Computed values

VO₂F (Ima2, No. 46)
functional: r2SCAN+rVV10
net magnetization: 0.0 μB per atom

Li₅Sb₄ (C2/m, No. 12)
functional: r2SCAN+rVV10
net magnetization: 0.0 μB per atom

PdAsS (P213)
functional: PBEsol
net magnetization: 0.0 μB per atom

CsMg₂BiH₂ (P-3m1, No. 164)
functional: r2SCAN+rVV10
net magnetization: 0.0 μB per atom

Lu₂BiO₂ (I4/mmm, No. 139)
functional: r2SCAN+rVV10
net magnetization: 0.0 μB per atom

Cs₄MoO₅ (I4, No. 79)
functional: r2SCAN
net magnetization: 0.0 μB per atom

Tl₂Se₃Cl₂ (P2, No. 3)
functional: r2SCAN+rVV10
net magnetization: 0.0 μB per atom

Zn₂SnO₄ (Pbam, No. 55)
functional: r2SCAN
net magnetization: 0.0 μB per atom

KBa4Nb3S12 (P63)
functional: r2SCAN
net magnetization: 0.0 μB per atom

cubic perovskite RbPbF₃
functional: r2SCAN+rVV10
net magnetization: 0.0 μB per atom

Rb₃H₂(OH) (P2/m, No. 10)
functional: r2SCAN+rVV10
net magnetization: 0.0 μB per atom

RbSb₂F₁₁ (P-1, No. 2)
functional: r2SCAN
net magnetization: 0.0 μB per atom

HfGeS (P4/nmm, No. 129)
functional: r2SCAN
net magnetization: 0.0 μB per atom

KGaBr₄ (I4₁/a, No. 88)
functional: r2SCAN+rVV10
net magnetization: 0.0 μB per atom

TlFeOF₂ (P4/mmm, No. 123)
functional: r2SCAN
net magnetization: 0.0 μB per atom

Rh₂BeH₂ (P4/mmm, No. 123)
functional: r2SCAN
net magnetization: 0.0 μB per atom